Simulation summary

[optB88-vdW] orthorhombic AuLi2Zr (Pmm2) (remark: doubtful: it includes the strain energy of another functional's geometry): formation energy per atom = -0.22 eV per atom
[BEEF-vdW] tetragonal GeNSc2Ti (P4/mmm) (remark: doubtful: it includes the strain energy of another functional's geometry): formation energy per atom = -1.03 eV per atom
[SevenNet-0 (machine-learned potential)] rhombohedral strontium zinc oxide (R-3m) (remark: without LO-TO splitting): maximum zone-center phonon frequency (no LO-TO splitting) = 700 cm-1
[HSE06 hybrid DFT] CuS (P63mc), +1.2% biaxial strain in the (0001) plane: calculated E_gap = 0.00 eV
[MS2] SnSi6C (P-42m), +2.4% biaxial strain in the (001) plane: E_strained − E_unstrained = 11.90 meV/atom, mean in-plane normal stress in the tension-positive convention = 4.005 GPa
[HSE06 hybrid DFT] rhombohedral Ba4SrTe5 (R-3m), +3.6% uniaxial strain along [0001], other dimensions held (remark: without LO-TO splitting): maximum zone-center phonon frequency (no LO-TO splitting) = 141 cm-1
[optPBE-vdW] triclinic NbO4Sb4Ta3 (P1): formation energy per atom = -1.17 eV per atom
[r2SCAN meta-GGA] orthorhombic GeScSe3 (Cmc2_1), +1% biaxial strain in the (010) plane, other dimensions held: electronic density of states near the Fermi level (within about 0.2 eV) = 0.241 states/eV per atom
[SevenNet-l3i5 (machine-learned potential)] tetragonal AsEr2O2 (I4/mmm) (remark: without LO-TO splitting): maximum zone-center phonon frequency (no LO-TO splitting) = 571 cm-1
[HSE06 hybrid DFT] Pb4Cd2Se5Te (P-3m1), +1.5% biaxial strain in the (0001) plane (remark: without LO-TO splitting): maximum zone-center phonon frequency (no LO-TO splitting) = 151 cm-1
[SevenNet-0 (machine-learned potential)] tetragonal AuIn3Sb2Te2 (P-4m2): C44 = 10.90 GPa, VRH Poisson's ratio = 0.382, longitudinal sound velocity v_l (polycrystalline) = 2.865 km s⁻¹, isotropic aggregate V_S = 1.251 km s⁻¹, Θ_D (elastic) = 127.6 K
[DFT-LDA] orthorhombic Al2GaN4Sc (Pmm2), +2% biaxial strain in the (001) plane, other dimensions held: calculated direct band gap = 2.604 eV